First-principles data

Crystal & Symmetry & System & Theory & Mean outward relaxation of the nearest neighbours around the defect [Å] & Displacement d_max of the most displaced host atom [Å] \\
\hline
Y3ScIn2N6 & Pmmm & neutral In vacancy, 24-atom cell & DFT (r2SCAN) & 0.252 & 0.331 \\